Q: What does r²SCAN give for Sc2HfN in Immm (-1.2% biaxial strain in the (001) plane)?
A: The computed energy band gap is 0.00 eV.

Q: What does r²SCAN+D3(BJ)-ATM+SOC give for Na2ScCl5 in P4/mmm, tetragonal (remark: doubtful)?
A: The hole conductivity effective mass (directional harmonic mean) is 1.372 m_0.

Task: estimate the rev-vdW-DF2 result for Cu3TaS3Te in R3m.
Answer: computed energy band gap 1.55 eV

Q: What does HSE06 give for AgLiIn2Se4 in I-4, tetragonal?
A: The computed energy band gap is 1.80 eV.

Task: estimate the HISS+SOC result for Lu2SiSe in P4/mmm, tetragonal.
Answer: DOS near EF (about ±0.2 eV) 0.126 states/eV per atom

Q: What does PET-OMAD-S (machine-learned potential) give for YMgB4 in P6/mmm, hexagonal (2 + 2 superlattice)?
A: The formation energy is -0.35 eV atom⁻¹.

Task: estimate the rVV10 result for Mn3MoS8 in R-3m (remark: doubtful: the cell and its end members may not have kept one structure).
Answer: energy relative to the composition-weighted average of MnS2 and MoS2 in their R-3m forms 37.91 meV atom⁻¹

Task: estimate the r²SCAN result for WNbCSi in Pmm2, orthorhombic.
Answer: mean atomic volume 13.6 Å³ per atom

Task: estimate the r²SCAN+D3(BJ) result for AgCuTl2S4 in I-42m, tetragonal (+2.4% biaxial strain in the (001) plane).
Answer: computed energy band gap 0.00 eV

Task: estimate the r²SCAN result for Sr2Au2ZnSi5 in Amm2, orthorhombic (+1% uniaxial strain along [100], other dimensions held).
Answer: computed energy band gap 0.00 eV

Task: estimate the SOGGA result for Ca3Zn5O8 in P3m1, trigonal.
Answer: mean atomic volume 13.7 Å³ per atom

Task: estimate the optB88-vdW result for NbTaW4 in Cmmm, orthorhombic.
Answer: mean atomic volume 16.7 Å³ per atom

Q: What does PBEsol give for BeO in F-43m, cubic?
A: The total (electronic + ionic) dielectric constant is 7.0.
In the lab, BeO (P63mc) shows a static permittivity of 6.8 (ceramic).

Task: estimate the PBEsol result for FeO2 in P42nm, tetragonal (-0.8% uniaxial strain along [100]).
Answer: computed energy band gap 0.00 eV

Q: What does PBEsol give for Nb2Ni3 in Immm, orthorhombic?
A: The DOS near EF (about ±0.2 eV) is 0.795 states/eV per atom, the Hill shear modulus is 72.30 GPa, the Hill-averaged Young's modulus is 195.1 GPa, the Poisson's ratio (Hill) is 0.349, the polycrystalline longitudinal sound velocity is 5.844 km/s and the polycrystalline transverse sound velocity is 2.811 km/s.
As measured, Nb2Ni3 (amorphous) has a Young's modulus of 125 GPa.

Task: estimate the PBEsol result for InGa3AsBi3 in Amm2, orthorhombic (+1% biaxial strain in the (001) plane, other dimensions held).
Answer: strain energy Es 1.861 meV atom⁻¹ and half-trace of the in-plane stress tensor (compression negative) 0.914 GPa

Task: estimate the HISS result for ScNb2Al in P4/mmm, tetragonal.
Answer: mean atomic volume 18.3 Å³ per atom

Q: What does PET-OMat-S (machine-learned potential) give for Ca2PtPd in Fm-3m, cubic?
A: The softest optical mode frequency at q = 0 (negative if unstable) is 62.23 cm^-1.

Q: What does PET-MAD-S 1.6 (machine-learned potential) give for SrAu2PdGe in Imm2, orthorhombic (remark: doubtful: it relaxed to a cell whose proportions differ from the given one's by over 8%)?
A: The formation energy is -0.60 eV atom⁻¹.

Task: estimate the optB86b-vdW result for CdSb2 in I4122, tetragonal (-0.75% biaxial strain in the (110) plane).
Answer: DOS near EF (about ±0.2 eV) 0.126 states/eV per atom

Q: What does r²SCAN give for Ag2S in P212121, orthorhombic (remark: without LO-TO splitting)?
A: The top zone-centre optical mode is 244 cm^-1.

Task: estimate the PBEsol result for B1 MgS.
Answer: computed energy band gap 2.73 eV

Task: estimate the HSE06 result for VFeB2 in Amm2 (at 10 GPa).
Answer: magnetic moment per atom 0.71 μB per atom

Task: estimate the PBEsol result for Sc2Ni2GeSi in P-6m2.
Answer: mean atomic volume 14.9 Å³ per atom

Q: What does PET-OMat-S (machine-learned potential) give for Sn3SeTe2 in Immm, orthorhombic?
A: The formation energy is -0.33 eV atom⁻¹.

Q: What does B3LYP give for Mg3Zn2S4Te in P1, triclinic (remark: doubtful: it includes the strain energy of another functional's geometry)?
A: The energy relative to the composition-weighted average of Zn5S4Te and Mg5S4Te in their I-4 forms is 16.26 meV atom⁻¹.

Task: estimate the PBEsol result for Sc4Zr2Al2ON in I4/mmm, tetragonal.
Answer: volumetric mass density 4.454 g/cm3, mean NN distance 2.343 angstrom, length of lattice vector a 6.103 angstrom, c-axis length 8.933 angstrom and mean Al-site bond distance (CN = 12) 3.088 angstrom

Task: estimate the SG4 result for Cu3Au-type HfPt3 (-0.75% biaxial strain in the (001) plane) (remark: without LO-TO splitting).
Answer: top zone-centre optical mode 176 cm^-1

Q: What does SevenNet-0 (machine-learned potential) give for InCu2Sn4 in R-3m, rhombohedral?
A: The Hill shear modulus is 10.02 GPa, the Hill-averaged Young's modulus is 28.08 GPa, the elastic stiffness c11 is 60.23 GPa, the elastic stiffness c12 is 40.51 GPa, the elastic stiffness c13 is 42.27 GPa and the elastic stiffness c33 is 55.06 GPa.

Task: estimate the HSE12s result for Z-phase TaCrN in P4/nmm, tetragonal.
Answer: softest optical mode frequency at q = 0 (negative if unstable) 116.1 cm^-1

Q: What does HSE06 give for SnSi2Ge3 in I-4m2?
A: The computed energy band gap is 0.79 eV.

Task: estimate the PET-OMAD-S+D3(BJ) (machine-learned potential) result for Ag4TiSe4 in I-42m, tetragonal (remark: without LO-TO splitting).
Answer: top zone-centre optical mode 304 cm^-1